Simulation summary

- O vacancy with 2 N in place of 2 O beside it near the interface of amorphous Al2O3 on amorphous InGaZnO4, z = 0.6 Å into amorphous Al2O3, with z = 0 at interface 1: r2SCAN (remark: one site in one model; involves a charge at which two N have bonded as N2 or its anion; includes a wider rearrangement of the stack; an unsure charge correction; the same calculation in HSE06 missed its lab check) transition level above valence band of amorphous InGaZnO4 (+6/0) 1.50 eV
- near-interface oxygen vacancy in the a-HfO2/a-InGaZnO4 stack with 2 Al substituted for 2 Hf next to the vacancy, z = 5.7 Å into amorphous HfO2, with z = 0 at interface 1: HSE06 (remark: one site in one model; the defect moves or rebonds away from this site; includes a wider rearrangement of the stack; involves a charge at which the stack's own anions bond to each other; this method missed its lab check) transition level above valence band of amorphous InGaZnO4 (+4/+3) 1.50 eV
- an O vacancy near the interface of amorphous SiO2 on amorphous InGaZnO4 (model 2), 0.4 Å into the amorphous SiO2 from interface 1: HISS (remark: one site in one model; one charge is only metastable; includes a wider rearrangement of the stack; the same calculation in HSE06 missed its lab check) transition level above valence band of amorphous InGaZnO4 (0/-1) 5.14 eV, transition level above valence band of amorphous InGaZnO4 (0/-2) 4.57 eV